First-principles data

Q: What does r²SCAN give for ZrTiPdIn in P4mm, no. 99?
A: The elastic stiffness C11 is 151 GPa, the elastic stiffness C12 is 76.3 GPa, the elastic stiffness C13 is 113 GPa, the elastic stiffness C33 is 145 GPa, the elastic stiffness C44 is 71.3 GPa and the elastic stiffness C66 is 40.0 GPa.

Q: What does r2SCAN+rVV10 give for MgMnSe2 in Pna2_1, no. 33?
A: The elastic stiffness C44 is 13.4 GPa, the elastic stiffness C55 is 13.6 GPa and the elastic stiffness C66 is 14.6 GPa.

Task: estimate the r2SCAN+rVV10 result for rubidium hexachloroplatinate(IV) in Fm-3m, no. 225.
Answer: elastic stiffness C11 30.1 GPa, elastic stiffness C12 14.1 GPa and elastic stiffness C44 13.7 GPa

Task: estimate the r²SCAN result for Lu6Ge4O17 in P2/c.
Answer: elastic stiffness C11 196 GPa, elastic stiffness C12 92.7 GPa, elastic stiffness C13 110 GPa, elastic stiffness C22 234 GPa, elastic stiffness C23 61.7 GPa and elastic stiffness C33 161 GPa

Q: What does r2SCAN+U give for Sr2MnTaO6 in P2_1/c, no. 14?
A: The elastic stiffness C11 is 275 GPa, the elastic stiffness C12 is 87.5 GPa, the elastic stiffness C13 is 124 GPa, the elastic stiffness C22 is 295 GPa, the elastic stiffness C23 is 111 GPa and the elastic stiffness C33 is 202 GPa.

Task: estimate the r²SCAN result for Ca5LaPd6 in Cmmm, no. 65.
Answer: elastic stiffness C44 23.4 GPa, elastic stiffness C55 22.1 GPa and elastic stiffness C66 28.0 GPa

Task: estimate the r²SCAN result for Zr3S in I-4, no. 82.
Answer: elastic stiffness C16 1.9 GPa

Task: estimate the r²SCAN result for RhP3O9 in P-1, no. 2.
Answer: elastic stiffness C44 61.2 GPa, elastic stiffness C55 52.4 GPa, elastic stiffness C66 19.3 GPa, elastic stiffness C14 -13.4 GPa, elastic stiffness C15 -6.7 GPa and elastic stiffness C16 -1.9 GPa

Task: estimate the r²SCAN result for TaRuRhIr in Pmmm, no. 47.
Answer: elastic stiffness C44 224 GPa, elastic stiffness C55 232 GPa and elastic stiffness C66 239 GPa

Q: What does r²SCAN give for Y4HfAs5 in I4/m?
A: The elastic stiffness C16 is 21.3 GPa.

Q: What does r2SCAN+rVV10 give for LaAgSn2Se4 in P2/m?
A: The elastic stiffness C46 is 11.2 GPa.

Q: What does r²SCAN give for Ca3Si3O8(OH)2 in P-1?
A: The elastic stiffness C24 is -2.2 GPa, the elastic stiffness C25 is 2.5 GPa, the elastic stiffness C26 is 9.3 GPa, the elastic stiffness C34 is -6.8 GPa, the elastic stiffness C35 is 2.6 GPa and the elastic stiffness C36 is 1.9 GPa.

Task: estimate the r²SCAN result for Na4Ga3Ge3O12Cl in P-43n.
Answer: elastic stiffness C11 75.6 GPa, elastic stiffness C12 46.8 GPa and elastic stiffness C44 26.5 GPa

Q: What does r2SCAN+U give for strontium manganese trioxide in Pm-3m, no. 221?
A: The elastic stiffness C11 is 345 GPa, the elastic stiffness C12 is 111 GPa and the elastic stiffness C44 is 137 GPa.

Q: What does r²SCAN give for La2MgGe in P4/mmm, no. 123?
A: The elastic stiffness C11 is 90.5 GPa, the elastic stiffness C12 is 37.1 GPa, the elastic stiffness C13 is 29.9 GPa, the elastic stiffness C33 is 68.2 GPa, the elastic stiffness C44 is 18.0 GPa and the elastic stiffness C66 is 34.6 GPa.

Q: What does r²SCAN give for rhenium(IV) oxide in Pbcn, no. 60?
A: The elastic stiffness C44 is 167 GPa, the elastic stiffness C55 is 222 GPa and the elastic stiffness C66 is 276 GPa.

Q: What does r²SCAN give for LaPdScS3 in P2_1/m, no. 11?
A: The elastic stiffness C11 is 104 GPa, the elastic stiffness C12 is 54.3 GPa, the elastic stiffness C13 is 78.2 GPa, the elastic stiffness C22 is 166 GPa, the elastic stiffness C23 is 65.7 GPa and the elastic stiffness C33 is 98.7 GPa.

Task: estimate the r²SCAN result for MgRhF6 in P312, no. 149.
Answer: elastic stiffness C11 103 GPa, elastic stiffness C12 44.8 GPa, elastic stiffness C13 53.9 GPa, elastic stiffness C33 130 GPa, elastic stiffness C44 53.7 GPa and elastic stiffness C15 6.0 GPa

Q: What does r2SCAN+rVV10 give for C12H8O3S in P-1, no. 2?
A: The elastic stiffness C11 is 15.4 GPa, the elastic stiffness C12 is 7.2 GPa, the elastic stiffness C13 is 11.3 GPa, the elastic stiffness C22 is 32.6 GPa, the elastic stiffness C23 is 7.5 GPa and the elastic stiffness C33 is 22.4 GPa.

Task: estimate the r2SCAN+rVV10 result for SrCa8Sb6 in R-3, no. 148.
Answer: elastic stiffness C15 3.4 GPa

Q: What does r²SCAN give for CrRh4Pt4 in I4/mmm, no. 139?
A: The elastic stiffness C11 is 432 GPa, the elastic stiffness C12 is 136 GPa, the elastic stiffness C13 is 186 GPa, the elastic stiffness C33 is 368 GPa, the elastic stiffness C44 is 155 GPa and the elastic stiffness C66 is 98.0 GPa.

Q: What does r2SCAN+rVV10 give for TcO2F3 in P-1?
A: The elastic stiffness C45 is 2.3 GPa, the elastic stiffness C46 is -0.6 GPa and the elastic stiffness C56 is -1.9 GPa.

Task: estimate the r²SCAN result for CaAu2Al in Pnma.
Answer: elastic stiffness C44 29.1 GPa, elastic stiffness C55 35.3 GPa and elastic stiffness C66 34.1 GPa

Task: estimate the r²SCAN result for La3B4 in Immm.
Answer: elastic stiffness C44 18.7 GPa, elastic stiffness C55 7.6 GPa and elastic stiffness C66 36.3 GPa

Q: What does r²SCAN give for Ba13Au2 in P-1?
A: The elastic stiffness C44 is 7.1 GPa, the elastic stiffness C55 is 5.3 GPa, the elastic stiffness C66 is 4.8 GPa, the elastic stiffness C14 is 1.5 GPa, the elastic stiffness C15 is -2.5 GPa and the elastic stiffness C16 is 2.4 GPa.

Q: What does r²SCAN give for Sc6PtAs2Se3 in C2/m, no. 12?
A: The elastic stiffness C44 is 71.8 GPa, the elastic stiffness C55 is 38.8 GPa, the elastic stiffness C66 is 37.4 GPa, the elastic stiffness C15 is 13.1 GPa, the elastic stiffness C25 is -8.3 GPa and the elastic stiffness C35 is -7.5 GPa.

Task: estimate the r²SCAN result for CuMg(SO4)2 in P2_1/c, no. 14.
Answer: elastic stiffness C44 52.3 GPa, elastic stiffness C55 49.7 GPa, elastic stiffness C66 50.9 GPa, elastic stiffness C15 -25.6 GPa, elastic stiffness C25 -7.1 GPa and elastic stiffness C35 -24.2 GPa

Q: What does r2SCAN+rVV10 give for Cd2ZrF8·6H2O in C2/c, no. 15?
A: The elastic stiffness C44 is 14.1 GPa, the elastic stiffness C55 is 14.3 GPa, the elastic stiffness C66 is 22.7 GPa, the elastic stiffness C15 is -0.4 GPa, the elastic stiffness C25 is -2.6 GPa and the elastic stiffness C35 is 1.9 GPa.

Task: estimate the r²SCAN result for NbMnSi in P-62m, no. 189.
Answer: elastic stiffness C11 293 GPa, elastic stiffness C12 68.2 GPa, elastic stiffness C13 118 GPa, elastic stiffness C33 223 GPa and elastic stiffness C44 151 GPa

Q: What does r2SCAN+rVV10 give for C6H8Ag2N4O6S in P-1, no. 2?
A: The elastic stiffness C11 is 31.9 GPa, the elastic stiffness C12 is 24.0 GPa, the elastic stiffness C13 is 28.1 GPa, the elastic stiffness C22 is 41.5 GPa, the elastic stiffness C23 is 24.2 GPa and the elastic stiffness C33 is 116 GPa.

Task: estimate the r2SCAN+U result for Co3(SeO3)3·H2O in P-1.
Answer: elastic stiffness C44 22.7 GPa, elastic stiffness C55 26.5 GPa, elastic stiffness C66 22.2 GPa, elastic stiffness C14 -3.2 GPa, elastic stiffness C15 -0.4 GPa and elastic stiffness C16 -1.8 GPa

Q: What does r²SCAN give for magnesium dititanate in P2_1, no. 4?
A: The elastic stiffness C46 is 5.1 GPa.